First-principles data

At the r2SCAN meta-GGA level, crystalline Be on amorphous HfO2 with 4.5 O/nm² between them (remark: a learned potential made the glass; this method failed its lab check) shows an EWF of 3.515 eV.
According to r2SCAN meta-GGA, a-HfSiO4 with a largely disordered Lu3Pt metal gate, interfacial oxygen 4.5 nm⁻² (remark: a learned potential made the glass; this method failed its lab check) has an EWF of 3.518 eV.
According to r2SCAN meta-GGA, a-HfO2 with a crystalline TaN metal gate (remark: a learned potential made the glass; this method failed its lab check) has an EWF of 4.668 eV.
At the r2SCAN meta-GGA level, IrNb on amorphous HfO2 (remark: a learned potential made the glass; this method failed a lab check: effective work function on HfO₂) shows an EWF of 3.983 eV.
At the r2SCAN meta-GGA level, Pd3Ca on amorphous SiO2 (remark: a learned potential made the glass) shows an EWF of 3.485 eV, a Φm of the separated electrode of 2.728 eV and a W_sep (unrelaxed) of 1.253 J/m2.
According to r2SCAN meta-GGA, a-Al2O3 with a crystalline Nb3HfC4 metal gate, interfacial oxygen 2 nm⁻² (remark: a learned potential made the glass; this method failed its lab check) has an EWF of 5.200 eV.
At the r2SCAN meta-GGA level, a-HfSiO4 with a largely disordered NiTi metal gate (remark: a learned potential made the glass; this method failed its lab check) shows an EWF of 4.011 eV.
At the r2SCAN meta-GGA level, a-ZrO2 with a crystalline Ru3Zr metal gate, interfacial oxygen 7 nm⁻² (remark: a learned potential made the glass; this method failed its lab check) shows an EWF of 4.296 eV.
According to r2SCAN meta-GGA, crystalline Mo3Au on amorphous HfSiO4 with 2 O/nm² between them (remark: a learned potential made the glass; this method failed its lab check) has an EWF of 4.681 eV.
According to r2SCAN meta-GGA, crystalline Ni3W on amorphous ZrO2 with 2 O/nm² between them (remark: a learned potential made the glass; this method failed its lab check) has an EWF of 4.270 eV.
At the r2SCAN meta-GGA level, a-Al2O3 with a crystalline Mo3TiC4 metal gate (remark: a learned potential made the glass; this method failed its lab check) shows an EWF of 4.259 eV.
According to r2SCAN meta-GGA, a-SiO2 with a HfZr metal gate (remark: a learned potential made the glass) has an EWF of 3.527 eV, a Φm of the separated electrode of 3.383 eV and a W_sep (unrelaxed) of 2.491 J/m2.
According to r2SCAN meta-GGA, BeTa on amorphous SiO2 (remark: a learned potential made the glass) has an EWF of 4.009 eV and a Φm of the separated electrode of 4.076 eV.
According to r2SCAN meta-GGA, a-Al2O3 with a Hf3Ca metal gate (remark: a learned potential made the glass; this method failed a lab check: effective work function on HfO₂) has an EWF of 3.306 eV.
At the r2SCAN meta-GGA level, Re3Ru on amorphous ZrO2 (remark: a learned potential made the glass; this method failed a lab check: effective work function on HfO₂) shows an EWF of 4.346 eV.
According to r2SCAN meta-GGA, a-ZrO2 with a largely disordered BaPt metal gate, interfacial oxygen 2 nm⁻² (remark: a learned potential made the glass; this method failed its lab check) has an EWF of 3.553 eV.
At the r2SCAN meta-GGA level, crystalline WYN2 on amorphous HfO2 with 4.5 O/nm² between them (remark: a learned potential made the glass; this method failed its lab check) shows an EWF of 3.906 eV.
According to r2SCAN meta-GGA, a-ZrO2 with a Ba3Pt metal gate (remark: a learned potential made the glass; this method failed a lab check: effective work function on HfO₂) has an EWF of 3.537 eV.
According to r2SCAN meta-GGA, a-HfSiO4 with a crystalline Ta3HfN4 metal gate (remark: a learned potential made the glass; this method failed its lab check) has an EWF of 4.418 eV.
At the r2SCAN meta-GGA level, a-ZrO2 with a crystalline IrNi metal gate, interfacial oxygen 7 nm⁻² (remark: a learned potential made the glass; this method failed its lab check) shows an EWF of 5.473 eV.
According to r2SCAN meta-GGA, a-Al2O3 with a Sr3Ta metal gate (remark: a learned potential made the glass; this method failed a lab check: effective work function on HfO₂) has an EWF of 3.401 eV.
At the r2SCAN meta-GGA level, a-Al2O3 with a Ti3Hf metal gate (remark: a learned potential made the glass; this method failed a lab check: effective work function on HfO₂) shows an EWF of 3.685 eV.
According to r2SCAN meta-GGA, a-HfSiO4 with a crystalline Ta3MoC4 metal gate (remark: a learned potential made the glass; this method failed its lab check) has an EWF of 4.516 eV.
According to r2SCAN meta-GGA, crystalline Nb3ZrN4 on amorphous ZrO2 with 2 O/nm² between them (remark: a learned potential made the glass; this method failed its lab check) has an EWF of 4.086 eV.
At the r2SCAN meta-GGA level, crystalline YZrN2 on amorphous HfO2 (remark: a learned potential made the glass; this method failed its lab check) shows an EWF of 3.321 eV.
At the r2SCAN meta-GGA level, a-Al2O3 with a crystalline Nb3TiN4 metal gate, interfacial oxygen 2 nm⁻² (remark: a learned potential made the glass; this method failed its lab check) shows an EWF of 4.880 eV.
According to r2SCAN meta-GGA, a-HfO2 with a crystalline Ti3ZrC4 metal gate, interfacial oxygen 4.5 nm⁻² (remark: a learned potential made the glass; this method failed its lab check) has an EWF of 3.620 eV.
At the r2SCAN meta-GGA level, a-SiO2 with a PdTi metal gate (remark: a learned potential made the glass) shows an EWF of 4.214 eV and a Φm of the separated electrode of 3.857 eV.
According to r2SCAN meta-GGA, a-HfO2 with a largely disordered Mg3V metal gate, interfacial oxygen 2 nm⁻² (remark: a learned potential made the glass; this method failed its lab check) has an EWF of 3.384 eV.
At the r2SCAN meta-GGA level, Ta3Hf on amorphous SiO2 (remark: a learned potential made the glass) shows an EWF of 3.853 eV, a Φm of the separated electrode of 3.558 eV and a W_sep (unrelaxed) of 3.076 J/m2.
According to r2SCAN meta-GGA, a-HfO2 with a crystalline TaTiN2 metal gate, interfacial oxygen 4.5 nm⁻² (remark: a learned potential made the glass; this method failed its lab check) has an EWF of 4.830 eV.
At the r2SCAN meta-GGA level, a-Al2O3 with a MoSi3 metal gate (remark: a learned potential made the glass; this method failed a lab check: effective work function on HfO₂) shows an EWF of 4.142 eV.